Calculated properties

AlCu2GaTe4(101) surface (space group #82), Te-terminated, with Al beneath, from the bulk band edges; HSE06; electron affinity (EA): 3.71 eV
CNa2O3(101) surface (space group #12), NaCO2-terminated, with O beneath, from the bulk band edges; HSE06; electron affinity (EA): -0.15 eV
CrGa2MoO6(110) surface (space group #15), O-terminated, with Cr beneath, from the bulk band edges; r²SCAN+U; electron affinity (EA): 3.26 eV
BaP4Te2 (space group Pnma), (101) surface, ending in half a plane of Te over Ba, from the bulk band edges; HSE06; electron affinity (EA): 3.16 eV
MnO6P2(11-1) surface (space group #15), O-terminated, with Mn (out of MnO), O (out of PO), PO2, O, O, P2O (out of P2O2) and O beneath, from the bulk band edges; r²SCAN+U; electron affinity (EA): 3.19 eV
hexagonal InO3Y(21-30) surface (space group #185), terminated by In0.5O (out of InO3Y), with half a plane of O, YIn0.5O (out of YInO), half a plane of O and InO3Y beneath, from the bulk band edges; r2SCAN; electron affinity (EA): 3.29 eV
CaP2Si(102) surface (space group #92), terminated by 2 Ca (out of Ca3Si), with Si (out of Ca3Si) and P beneath, from the bulk band edges; r2SCAN; electron affinity (EA): 3.33 eV
SrMgSi2P4 (space group I-4), (100) surface, ending in P over P and SrMgSi2, from the bulk band edges; HSE06; electron affinity (EA): 4.04 eV